DFT results

the gas-phase dissociative ionization e⁻ + SnH2(py) → SnH(py)⁺ + H + 2 e⁻, py: pyridine
functional: r²SCAN-D4//ωB97X-D3(BJ)
remark: not checked against measurements
Eth (thermochemical, 0 K): 8.43 eV

CH3CCHCCH3(a) → CH3CCHCCH2(a) + H(a) on NiAl(110)-Al/Ni
functional: RPBE//rev-vdW-DF2
remark: not checked against measurements
ΔE of reaction with adsorbates at infinite separation: -0.01 eV